Calculated properties

| Compound | Space group | System | Functional | Electron effective mass [m₀] |
|---|---|---|---|---|
| CdSiP2 | I-42d | -0.75% biaxial strain in the (001) plane | LDA | 0.33 |